First-principles data

## SiGe [P1], Al substituting for Si (site 3 of 6), 1 in 12
PBEsol results
theoretical widest band gap in the vicinity of the Fermi level: 0.346 eV
theoretical E_gap (HOMO-LUMO): 0.000 eV
measured: Si0.5Ge0.5 (alloy, amorphous): optical gap = 1.45 eV (film, hydrogenated a-Si,Ge:H, about 50 at.% Ge, glow discharge, Tauc plot)

## Cs2P3 [No. 69], Sr atom occupying a Cs lattice site (10-fold site), doped with 25% strontium
rSCAN results
theoretical widest band gap in the vicinity of the Fermi level: 0.516 eV
theoretical E_gap (HOMO-LUMO): 0.038 eV